Simulation summary

At the DFT-PBEsol level, rutile TiO₂ with 1 Ti replaced by Si in a supercell of 8 formula units ((110) film clamped to the lattice of RuO2, space group P1, the ideal rutile cell's axes a ≤ b, single domain at 0 K and fixed strain) (remark: the same calculation in r2SCAN+rVV10 missed its lab check; for one orientation of the dopants; seems to include a switch that may be irreversible; the cell is polar, so this may be a frozen ferroelectric's response; r2SCAN+rVV10 missed a lab check of how strain shifts anatase's soft mode; undoped rutile TiO2 comes out much too soft) shows an out-of-plane polarization change ΔP⊥ under a field of 1 MV/cm applied in the softer sense of 16.58 μC/cm² and an energy-storage density W at 1 MV/cm normal to the film in the softer sense of 7.25 J/cm³. At the DFT (LDA) level, rutile-structured TiO₂ with 2 scandium substituted for titanium and 1 missing oxygen atom per 8 formula units (lowest arrangement found, (101) film clamped to the lattice of RuO2, space group P1, the ideal rutile cell's axes, single domain at 0 K and fixed strain) (remark: the same calculation in r2SCAN+rVV10 missed its lab check; r2SCAN+rVV10 missed a lab check of how strain shifts anatase's soft mode; undoped rutile TiO2 comes out much too soft) shows an out-of-plane polarization change ΔP⊥ under a field of 1 MV/cm applied in the softer sense of 3.71 μC/cm² and an energy-storage density W at 1 MV/cm normal to the film in the softer sense of 1.86 J/cm³. According to DFT-PBEsol, a perovskite cell of 4 SrTiO₃ units with 3 of its strontium atoms replaced by barium (lowest arrangement found, (001) film clamped to the lattice of LaNiO3, space group P4mm, pseudocubic axes a ≤ b, single domain at 0 K and fixed strain) (remark: the same calculation in r2SCAN+rVV10 missed its lab check; for one orientation of the dopants; the cell is polar, so this may be a frozen ferroelectric's response; r2SCAN+rVV10 missed a lab check of how strain shifts anatase's soft mode; omits the quantum motion that keeps real SrTiO3 non-polar) has an out-of-plane polarization change ΔP⊥ under a field of 1 MV/cm applied in the softer sense of 1.54 μC/cm² and an energy-storage density W at 1 MV/cm normal to the film in the softer sense of 0.77 J/cm³. According to DFT-PBEsol, rutile TiO₂ codoped with 1 Al_Ti and 1 F_O per 8 f.u. (lowest arrangement found, (110) film at -2% biaxial strain, space group Cm, the ideal rutile cell's axes a ≤ b, single domain at 0 K and fixed strain) (remark: the same calculation in r2SCAN+rVV10 missed its lab check; the field probably drives it into or near another form; the cell is polar, so this may be a frozen ferroelectric's response; r2SCAN+rVV10 missed a lab check of how strain shifts anatase's soft mode; undoped rutile TiO2 comes out much too soft) has an out-of-plane polarization change ΔP⊥ under a field of 1 MV/cm applied in the softer sense of 11.04 μC/cm² and an energy-storage density W at 1 MV/cm normal to the film in the softer sense of 6.25 J/cm³. According to DFT (LDA), perovskite SrTiO3 with 1 Zr for Ti in 4 formula units ((001) film clamped to the lattice of LaNiO3, space group P4, pseudocubic axes a ≤ b, single domain at 0 K and fixed strain) (remark: the same calculation in r2SCAN+rVV10 missed its lab check; for one orientation of the dopants; the cell is polar, so this may be a frozen ferroelectric's response; r2SCAN+rVV10 missed a lab check of how strain shifts anatase's soft mode; omits the quantum motion that keeps real SrTiO3 non-polar) has an out-of-plane polarization change ΔP⊥ under a field of 1 MV/cm applied in the softer sense of 3.63 μC/cm² and an energy-storage density W at 1 MV/cm normal to the film in the softer sense of 1.83 J/cm³. According to r²SCAN+rVV10 with PBEsol's Born charges and ε∞, rutile TiO2 with 2 Al for Ti and 1 O vacancy in 16 formula units (lowest arrangement found, (101) film clamped to the lattice of IrO2, space group Cm, the ideal rutile cell's axes, single domain at 0 K and fixed strain) (remark: this method missed its lab check; the rutile cell can't hold a distortion that may lower it; functionals give different space groups; for one orientation of the dopants; the cell is polar, so this may be a frozen ferroelectric's response; r2SCAN+rVV10 missed a lab check of how strain shifts anatase's soft mode; undoped rutile TiO2 comes out much too soft) has an out-of-plane polarization change ΔP⊥ under a field of 1 MV/cm applied in the softer sense of 16.25 μC/cm² and an energy-storage density W at 1 MV/cm normal to the film in the softer sense of 6.14 J/cm³. At the DFT (LDA) level, the perovskite compound SrTiO₃ ((111) film at +2% biaxial strain, space group P1, pseudocubic axes a ≤ b ≤ c, single domain at 0 K and fixed strain) (remark: the same calculation in r2SCAN+rVV10 missed its lab check; functionals give different space groups; seems to include a switch that may be irreversible; the cell is polar, so this may be a frozen ferroelectric's response; r2SCAN+rVV10 missed a lab check of how strain shifts anatase's soft mode; omits the quantum motion that keeps real SrTiO3 non-polar) shows an out-of-plane polarization change ΔP⊥ under a field of 1 MV/cm applied in the softer sense of 34.09 μC/cm² and an energy-storage density W at 1 MV/cm normal to the film in the softer sense of 7.00 J/cm³. According to DFT (LDA), rutile TiO2 with 2 Ga for Ti and 1 O vacancy in 8 formula units (lowest arrangement found, (001) film at +2% biaxial strain, space group P1, the ideal rutile cell's axes a ≤ b, single domain at 0 K and fixed strain) (remark: the same calculation in r2SCAN+rVV10 missed its lab check; the cell is polar, so this may be a frozen ferroelectric's response; r2SCAN+rVV10 missed a lab check of how strain shifts anatase's soft mode; undoped rutile TiO2 comes out much too soft) has an out-of-plane polarization change ΔP⊥ under a field of 1 MV/cm applied in the softer sense of 4.59 μC/cm² and an energy-storage density W at 1 MV/cm normal to the film in the softer sense of 2.29 J/cm³. According to DFT (LDA), rutile TiO2 with 1 Al for Ti and 1 interstitial H in 8 formula units (lowest arrangement found, (110) film clamped to the lattice of MoO2, space group P1, the ideal rutile cell's axes a ≤ b, single domain at 0 K and fixed strain) (remark: the same calculation in r2SCAN+rVV10 missed its lab check; r2SCAN+rVV10 missed a lab check of how strain shifts anatase's soft mode; undoped rutile TiO2 comes out much too soft) has an out-of-plane polarization change ΔP⊥ under a field of 1 MV/cm applied in the softer sense of 4.38 μC/cm² and an energy-storage density W at 1 MV/cm normal to the film in the softer sense of 2.21 J/cm³. At the DFT-PBEsol level, a perovskite cell of 8 SrTiO₃ units with 4 of its strontium atoms replaced by calcium (one quasi-random cell, (110) film at +2% biaxial strain, space group P1, pseudocubic axes a ≤ b, single domain at 0 K and fixed strain) (remark: the same calculation in r2SCAN+rVV10 missed its lab check; the perovskite cell's tilts and polarity may come from its cation order; for one orientation of the dopants; the field probably drives it into or near another form; the cell is polar, so this may be a frozen ferroelectric's response; r2SCAN+rVV10 missed a lab check of how strain shifts anatase's soft mode; omits the quantum motion that keeps real SrTiO3 non-polar) shows an out-of-plane polarization change ΔP⊥ under a field of 1 MV/cm applied in the softer sense of 12.57 μC/cm² and an energy-storage density W at 1 MV/cm normal to the film in the softer sense of 7.42 J/cm³. At the DFT-PBEsol level, rutile-structured TiO₂ with 1 magnesium substituted for titanium and 1 missing oxygen atom per 8 formula units (lowest arrangement found, (110) film clamped to the lattice of MoO2, space group P1, the ideal rutile cell's axes a ≤ b, single domain at 0 K and fixed strain) (remark: the same calculation in r2SCAN+rVV10 missed its lab check; for one orientation of the dopants; the cell is polar, so this may be a frozen ferroelectric's response; r2SCAN+rVV10 missed a lab check of how strain shifts anatase's soft mode; undoped rutile TiO2 comes out much too soft) shows an out-of-plane polarization change ΔP⊥ under a field of 1 MV/cm applied in the softer sense of 3.43 μC/cm² and an energy-storage density W at 1 MV/cm normal to the film in the softer sense of 1.70 J/cm³. According to DFT (LDA), perovskite-type SrTiO₃ in which lanthanum replaces 1 of the strontium atoms and aluminum replaces 1 of the titanium atoms in 4 formula units (lowest arrangement found, (110) film at 0% biaxial strain, space group P1, pseudocubic axes a ≤ b, single domain at 0 K and fixed strain) (remark: the same calculation in r2SCAN+rVV10 missed its lab check; for one orientation of the dopants; seems to include a switch that may be irreversible; the cell is polar, so this may be a frozen ferroelectric's response; r2SCAN+rVV10 missed a lab check of how strain shifts anatase's soft mode; omits the quantum motion that keeps real SrTiO3 non-polar) has an out-of-plane polarization change ΔP⊥ under a field of 1 MV/cm applied in the softer sense of 12.76 μC/cm² and an energy-storage density W at 1 MV/cm normal to the film in the softer sense of 4.82 J/cm³.